Calculated properties

When the aqueous equilibrium [In(H2O)6]³⁺ + C5H7O2⁻ ⇌ [In(C5H7O2)(H2O)4]²⁺ + 2 H2O (ligand, in any protonation state: acetylacetonate) is calculated with ωB97M-V/SMD//B3LYP-D4 with 12 explicit outer waters (remark: this method missed its lab check; the method's mean absolute error on like measurements is 1.8 log units), the log K for binding at 25 °C is 11.4 and the standard Gibbs free energy change for the reaction at 25 °C is -65.0 kJ mol⁻¹.
We ran HSE06-D3(BJ)//r²SCAN+rVV10 on MoF6 adsorbed on a full inhibitor layer of acetic acid (bound by AcOH + NH2* → C2H3O2* + NH3; 4.3 per nm²) on amorphous Si3N4 with 4.3 NH2 and 4.3 NH per nm² (1.16 nm² cell) (remark: not checked against measurements; its electronic state is in doubt; one patch of a glass that a learned potential made; the slab has a lower form) and found that its adsorption energy of the intact molecule, negative when bound is -0.32 eV.
We ran r²SCAN ΔSCF on HSE06 geometries on a Zn atom (bonded to 4 O at 1.88 to 2.13 Å; 2.2 Å from the defect's centre; 4.3 Å into the amorphous InGa3Zn2O8 from the interface) at an O vacancy (charge +2; 2.5 Å into the amorphous InGa3Zn2O8 from the interface) in a stack of amorphous HfO2 on amorphous InGa3Zn2O8 (remark: atoms' shifts narrowly missed their lab check; one small model of the interface; includes a wider rearrangement of the stack) and found that its XPS binding-energy shift of Zn 2p from the same atom's defect-free value is 1.01 eV.
When the gas-phase dissociation Ru(allyl)2(CO)⁺ → Ru(allyl)2 + CO⁺ is calculated with ωB97M-V//ωB97X-D3(BJ) (remark: not checked against measurements; a ground state's spin is unsure), the E_diss at 0 K is 9.15 eV.
We ran DFT-HSE06 on O vacancy near the amorphous SiO2/amorphous InGaZnO4 interface (model 2) (distance to interface 2 = 4.4 Å, in a-InGaZnO4, nearest neighbors 1 × Ga, 1 × In, 1 × Zn) (remark: one site in one model; one charge is only metastable; the glass itself may hold the carrier; the defect moves or rebonds away from this site; not converged with the cell's size; a lower structure may be missing; this method missed its lab check) and found that its +2/0 CTL referenced to the VBM of amorphous InGaZnO4 is 3.22 eV, its depth of the (+2/0) defect level below the conduction band edge of amorphous InGaZnO4 is -0.60 eV, its +2/0 CTL referenced to the VBM of amorphous SiO2 is 3.97 eV and its depth of the (+2/0) defect level below the conduction band edge of amorphous SiO2 is 3.50 eV.
We ran DFT-PBEsol on a lone iridium adatom at a B step on Ir(111) whose edge has titanium in every second site (remark: the adatom is metastable, as it's lower once it enters or rearranges the surface; the added element's arrangement is assumed) and found that its relative energy of the lower-edge step site (terrace = 0) is -1.187 eV.
When Ru growth on Ru(10-15) by thermal ALD, half-cycle A: Ru(Me-amd)2(CO)2, half-cycle B: N2H4 (doses: 10 Pa for 2 s then 100 Pa for 10 s, with 5 s purges, Me-amd: N,N'-dimethylacetamidinate) is calculated with a mean-field microkinetic model on optB88-vdW//rev-vdW-DF2 (worse than guessing on published processes) (remark: this model missed its lab check; every site acts as a step edge in the model; the precursor already loosens a ligand as it lands; the model has no sink for the precursor's carbon, so any that stays limits growth; self-limited growth; growth that counts as self-limited may still rise with the dose), the net per-cycle Ru growth at 300 °C is 2.2 atoms/nm² and the net per-cycle Ru growth at 400 °C is 2.9 atoms/nm².
When a Zn atom (bonded to 4 O at 1.92 to 2.15 Å) in low-density amorphous structure of InGaZnO4 at 4.75 grams per cubic centimetre (defect-free quenched configuration #6) is calculated with DFT-r2SCAN (remark: such values missed their lab check; a learned potential made the glass), the ⁶⁷Zn NQCC (C_Q) is 26.7 MHz and the EFG asymmetry parameter η is 0.75.
When B2 PdCu in Pm-3m is calculated with RPBE + Boltzmann transport (remark: the same calculation in r2SCAN missed its lab check), the intrinsic (phonon-limited) resistivity ρ at 295 K is 4.45 μΩ-cm, the intrinsic (phonon-limited) resistivity ρ at 373 K is 5.35 μΩ-cm and the intrinsic (phonon-limited) resistivity ρ at 673 K is 8.34 μΩ-cm.
When gaseous NbFCl2 (name: dichlorofluoroniobium) is calculated with ωB97M-V//ωB97X-D3(BJ) (remark: the singlet is spin-contaminated, so the true gap may differ much), the E(singlet) − E(triplet) is 0.19 eV.
When an adlayer of atomic Ti on N/Ti-terminated TiN(100) (1.07 nm² cell) is calculated with rev-vdW-DF2 (remark: not checked against measurements; lies above a mixture of thinner and denser layers in rev-vdW-DF2), the average formation energy per adsorbate at a coverage of 3.7 nm⁻², relative to bulk Ti is 0.87 eV, the average formation energy per adsorbate at a coverage of 5.6 nm⁻², relative to bulk Ti is 0.71 eV and the average formation energy per adsorbate at a coverage of 9.3 nm⁻², relative to bulk Ti is 0.35 eV.
We ran HSE06 on r²SCAN+rVV10 geometries on polar orthorhombic (Pca21) Hf0.5Zr0.5O2 with Ti on 6.25% of the cation sites ((111) film at +3% biaxial strain, one quasi-random Hf15Zr15Ti2O64 cell, uniform polarization reversal with oxygen crossing the cation planes, through Pbcm) and found that its calculated Eg (at the transition state) is 4.56 eV.
When an O atom (of a hydroxyl; neighbours In at 2.24 Å (which has 6 O), In at 2.26 Å (6 O), In at 2.27 Å (6 O); H at 0.996 Å; 1.0 Å from the defect) at interstitial H (charge -1; as a hydroxyl; nearest metals In at 2.9 Å, In at 2.9 Å, In at 2.9 Å, In at 3.0 Å and In at 3.0 Å) in am-In2O3 is calculated with LAK ΔSCF on r²SCAN geometries (remark: a learned potential made the glass; it may ionize in a larger cell; metals trap two of the electrons, and in HSE06 such forms are almost never as stable as charge +1; includes a lasting rearrangement of the glass; without the cell's charged background, about 0.2 eV higher per unit of positive charge), the ΔEB(O 1s) with respect to the pristine-film O average is 1.93 eV.
When (Sc_Hf, V_O) defect pair at the 180° domain wall parallel to (010) in the polar orthorhombic Pca2₁ phase of Hf0.5Zr0.5O2 (for a complex in the +1 charge state at (0, 0, 0) and (0.25, -0.25, 0.25) of the nonpolar parent cell, one per 53 Å² of wall, 3-fold oxygen site, cation layers alternating along c, tetragonal distortion inverted, polar layers in registry, Pbca-like wall advancing as O moves through the cation plane) is calculated with r²SCAN+rVV10 (remark: not checked against measurements), the DW migration barrier, defect-free, same wall area is 0.743 eV.
When wurtzite-type AlN with scandium on 33.3% of the cation sites, filling adjoining basal planes sequentially (Al32Sc16N48 periodic cell, no epitaxial constraint, relaxed lattice) is calculated with DFT-PBEsol (remark: the same calculation in r2SCAN+rVV10 missed its lab check), the square of the thickness-mode electromechanical coupling factor kt is 10.4 %.
When the band of the umbrella of CH3 bonded to Si (mixed with the bend of CH bonded to three C; 2 modes per cell) at the reacting site after the step C-H* + SiMe3(NMe2) → C-SiMe3* + HNMe2 on diamond (111) face with all top-layer carbon atoms singly terminated by hydrogen (computational cell 0.9 nm² in area) is calculated with rev-vdW-DF2 (remark: not checked against measurements; the product may have lower forms), the infrared intensity per cell for polarization perpendicular to the surface is 6.2 km/mol.